Computed values

At the r2SCAN+rVV10 level, (001)-oriented polar orthorhombic Hf0.5Zr0.5O2 (space group Pca2_1) between short-circuited (110)-oriented molybdenum electrodes (8 cation planes thick, ordered alloy, bcc Mo strained to fit the film, single domain, polarization counted from cubic fluorite, with Sn in place of all the outermost cations at its top interface, polarized away from the top interface, planes counted from the interface that the polarization points away from) (remark: not checked against measurements; an interface reacted) shows an out-of-plane polar cation–anion displacement δ_z in cation plane 2 of 0.21 Å, an out-of-plane polar cation–anion displacement δ_z in cation plane 3 of 0.24 Å, an out-of-plane polar cation–anion displacement δ_z in cation plane 4 of 0.24 Å, an out-of-plane polar cation–anion displacement δ_z in cation plane 5 of 0.24 Å, an out-of-plane polar cation–anion displacement δ_z in cation plane 6 of 0.24 Å and an out-of-plane polar cation–anion displacement δ_z in cation plane 7 of 0.23 Å.